First-principles data

interfacial Si in the Ru(0001)/N-TiN(111) coincidence interface (N-terminated TiN), most stable site, one solute atom per 1.01 nm², matched at 16:13 surface cells, rotated by 13.9°, TiN strained by 0.3% and 0.3%
functional: DFT-r2SCAN
remark: an idealized interface, with no sites tried inside the TiN
distance from the Si solute to the nearest N atom: 1.80 Å
Bader partial charge of the Si impurity atom: 1.01 e
Voronoi volume of the Si solute: 12.6 Å³